Mg₃Zn₃S₅Se in P3m1, #156 by PET-OMat-S (machine-learned potential) → shear modulus (Hill average) 23.52 GPa, Young's modulus (Hill average) 62.22 GPa, elastic constant C11 93.22 GPa, elastic constant C12 45.24 GPa, elastic constant C13 36.24 GPa, elastic constant C33 104.4 GPa
ordered Si₀.₁₂₅Ge₀.₈₇₅ in P-43m, #215 by DFT-PBEsol → shear modulus (Hill average) 49.91 GPa, Young's modulus (Hill average) 121.6 GPa, elastic constant C11 121.2 GPa, elastic constant C12 47.21 GPa, elastic constant C44 61.02 GPa, Poisson's ratio (Hill average) 0.218